First-principles data

orthorhombic BePO₂F₃ (space group Ima2)
functional: DD-r²SCANH
offset of the lowest direct gap above the band gap computed with DD-r²SCANH: 0.15 eV

rhombohedral KPS₃ (space group R3m)
functional: DD-r²SCANH
offset of the lowest direct gap above the band gap computed with DD-r²SCANH: 0.00 eV

trigonal Cs₂Mg(TeO₃)₂ (space group P3̄m1)
functional: DD-r²SCANH with spin-orbit coupling
offset of the lowest direct gap above the band gap computed with DD-r²SCANH: 0.23 eV

trigonal cesium platinum oxide CsPt₂O₃ (space group P3̄m1)
functional: DD-r²SCANH with spin-orbit coupling
offset of the lowest direct gap above the band gap computed with DD-r²SCANH: 0.30 eV

cubic lithium zinc phosphide LiZnP (space group F4̄3m)
functional: DD-r²SCANH with spin-orbit coupling
offset of the lowest direct gap above the band gap computed with DD-r²SCANH: 0.59 eV

LuTeF (space group Pnma)
functional: DD-r²SCANH with spin-orbit coupling
offset of the lowest direct gap above the band gap computed with DD-r²SCANH: 0.37 eV

Cs2ThBr6 (space group Fm-3m)
functional: DD-r²SCANH with spin-orbit coupling
offset of the lowest direct gap above the band gap computed with DD-r²SCANH: 0.00 eV

rhombohedral cesium indium oxide CsInO₂ (space group R3̄m)
functional: DD-r²SCANH with spin-orbit coupling
offset of the lowest direct gap above the band gap computed with DD-r²SCANH: 0.00 eV

tetragonal rhodium niobium oxide RhNbO₄ (space group I4₁md)
functional: DD-r²SCANH with spin-orbit coupling
offset of the lowest direct gap above the band gap computed with DD-r²SCANH: 0.02 eV

tetragonal RbIF₄ (space group I4/mcm)
functional: DD-r²SCANH with spin-orbit coupling
offset of the lowest direct gap above the band gap computed with DD-r²SCANH: 0.04 eV

RbKO (space group P4/nmm)
functional: DD-r²SCANH with spin-orbit coupling
offset of the lowest direct gap above the band gap computed with DD-r²SCANH: 0.00 eV

RbBF4 (space group P42/nmc)
functional: DD-r²SCANH with spin-orbit coupling
offset of the lowest direct gap above the band gap computed with DD-r²SCANH: 0.00 eV

Y3CHSe2 (space group P63/mmc)
functional: DD-r²SCANH with spin-orbit coupling
offset of the lowest direct gap above the band gap computed with DD-r²SCANH: 0.32 eV

rhombohedral rubidium bismuth selenide RbBiSe₂ (space group R3̄m)
functional: DD-r²SCANH with spin-orbit coupling
offset of the lowest direct gap above the band gap computed with DD-r²SCANH: 0.34 eV

MgP4 (space group P21/c)
functional: DD-r²SCANH
offset of the lowest direct gap above the band gap computed with DD-r²SCANH: 0.13 eV

red lead (Pb₃O₄)
functional: DD-r²SCANH with spin-orbit coupling
offset of the lowest direct gap above the band gap computed with DD-r²SCANH: 0.05 eV